Simulation summary

Task: estimate the transition-state theory on r2SCAN+rVV10 result for a single Mo adatom at a B step (with a triangular microfacet) of Mg(0001) (remark: this method missed its lab check on barriers; the adatom is metastable, as it's lower once it enters or rearranges the surface; functionals disagree on its spin).
Answer: periphery-diffusion hopping rate per path along the foot of the step at 25 °C 2.4e+09 s⁻¹, periphery-diffusion hopping rate per path along the foot of the step at 100 °C 8.7e+09 s⁻¹ and periphery-diffusion hopping rate per path along the foot of the step at 250 °C 3.8e+10 s⁻¹

Task: estimate the transition-state theory on PBEsol result for a single niobium adatom at an A-type step, with its square microfacet, on Ru(0001) (remark: the same calculation in r2SCAN+rVV10 missed its lab check on barriers).
Answer: periphery-diffusion hopping rate per path along the foot of the step at 25 °C 0.0020 s⁻¹, periphery-diffusion hopping rate per path along the foot of the step at 100 °C 2.4 s⁻¹, periphery-diffusion hopping rate per path along the foot of the step at 250 °C 7900 s⁻¹ and periphery-diffusion hopping rate per path along the foot of the step at 400 °C 700000 s⁻¹

Q: What does transition-state theory on RPBE with r2SCAN+rVV10's prefactor give for a single Al adatom at an Ag-substituted B-type step of Al(111), with every second edge atom replaced by Ag (remark: the same calculation in r2SCAN+rVV10 missed its lab check on barriers; the adatom is metastable, as it's lower once it enters or rearranges the surface; the added element's arrangement is assumed)?
A: The periphery-diffusion hopping rate per path along the foot of the step at 25 °C is 1.2e+07 s⁻¹, the periphery-diffusion hopping rate per path along the foot of the step at 100 °C is 1.6e+08 s⁻¹, the periphery-diffusion hopping rate per path along the foot of the step at 250 °C is 2.8e+09 s⁻¹ and the periphery-diffusion hopping rate per path along the foot of the step at 400 °C is 1.4e+10 s⁻¹.

Q: What does transition-state theory on PBEsol give for a single iron adatom at an A-type step, with its square microfacet, on Rh(111) (remark: the same calculation in r2SCAN+rVV10 missed its lab check on barriers)?
A: The periphery-diffusion hopping rate per path along the foot of the step at 25 °C is 94 s⁻¹, the periphery-diffusion hopping rate per path along the foot of the step at 100 °C is 14000 s⁻¹, the periphery-diffusion hopping rate per path along the foot of the step at 250 °C is 4.1e+06 s⁻¹ and the periphery-diffusion hopping rate per path along the foot of the step at 400 °C is 9.6e+07 s⁻¹.

Q: What does transition-state theory on PBEsol with r2SCAN+rVV10's prefactor give for a single Pt adatom at a close-packed step on vicinal W(110) (remark: the same calculation in r2SCAN+rVV10 missed its lab check on barriers)?
A: The periphery-diffusion hopping rate per path along the foot of the step at 25 °C is 14000 s⁻¹, the periphery-diffusion hopping rate per path along the foot of the step at 100 °C is 580000 s⁻¹, the periphery-diffusion hopping rate per path along the foot of the step at 250 °C is 4.2e+07 s⁻¹ and the periphery-diffusion hopping rate per path along the foot of the step at 400 °C is 4.5e+08 s⁻¹.

Q: What does transition-state theory on RPBE with r2SCAN+rVV10's prefactor give for a single Mg adatom at a close-packed step on vicinal Ag(100) (remark: the same calculation in r2SCAN+rVV10 missed its lab check on barriers)?
A: The periphery-diffusion hopping rate per path along the foot of the step at 25 °C is 5e+08 s⁻¹, the periphery-diffusion hopping rate per path along the foot of the step at 100 °C is 3.1e+09 s⁻¹, the periphery-diffusion hopping rate per path along the foot of the step at 250 °C is 2.4e+10 s⁻¹ and the periphery-diffusion hopping rate per path along the foot of the step at 400 °C is 7.6e+10 s⁻¹.